* gaseous AlMe2(hmds), name: (bis(trimethylsilyl)amido)dimethylaluminium: ωB97M-V//ωB97X-D3(BJ) (remark: the ion is at best metastable) Al 3p share of the extra electron's orbital in the relaxed anion 54 %, Al 3s share of the extra electron's orbital in the relaxed anion 16 %, H 1s share of the extra electron's orbital in the relaxed anion 7 %, C 2p share of the extra electron's orbital in the relaxed anion 5 %, C 2s share of the extra electron's orbital in the relaxed anion 4 %, share of the extra electron's orbital in the relaxed anion that lies outside the free atoms' occupied shells 8 %